DFT results

crystal; space group; system; functional; remark; result
thortveitite-type In2Ge2O7; C2/m; Mn_Ge defect, 1 in 6; r2SCAN+rVV10; -; substitution energy E_sub 0.7 eV
ScTiAl6; P4/mmm; Cd substituting for Al (next to 8 Al, 2 Sc and 2 Ti), 1 in 24; HSE06; -; density of electronic states g(E) within roughly 0.4 eV on either side of the Fermi level 0.305 states/eV per atom
CsBi2F7; Cmmm; (100) surface plane, 10.9 Å film; HSE06; -; IP 7.3 eV
PtTe; -; (101)-oriented film, about 14 Å thick, with S for the outermost Te; HSE06; -; EA 4.9 eV
La3RhIn4; Im-3m; -; PBEsol; doubtful: the cell and its end members may not have kept one structure; mixing enthalpy with respect to Pm-3m RhIn and Pm-3m LaIn 304.4 meV per atom
SrAgCu2Sb2; P-3m1; -; PET-MAD-S 1.6 (machine-learned potential); -; minimum optical phonon frequency ω_min at the Γ point (imaginary modes negative) 59.67 cm⁻¹
SrCrF5; C2/c; Cl_F defect (site 3 of 3), 1 in 20; PBEsol+DMFT; -; "largest screened d-shell local moment in the paramagnetic phase 2.946 μ_B; maximum instantaneous local moment of a d shell 3.042 μ_B"
GeBi2Te4; R-3m; Pt_Ge defect, 1 in 4; r²SCAN; -; "net spin magnetisation per cell 2 μ_B; largest single-site spin moment (m_max) 0.594 μ_B"
MoW7N8; Imm2; -; HSE06; doubtful: it includes the strain energy of another functional's geometry; ΔHf -0.2 eV/atom
BaO10; P4/mmm; -; r2SCAN+D3(BJ); -; density of electronic states g(E) within roughly 0.4 eV on either side of the Fermi level 0.900 states/eV per atom
Au5Al; -; (10-10) film, about 13 Å thick ({11-20} on the underlying hexagonal axes), with Hg for the outermost Au; BLYP; -; work function 4.2 eV
AgBS2; P21; (100) surface plane, 13.0 Å film; PBEsol; -; "average distance from each atom to its closest neighbor 1.971 Å; slab thickness d between the centres of the outermost atoms 11.52 Å; minimum atomic pair distance r_min 1.773 Å"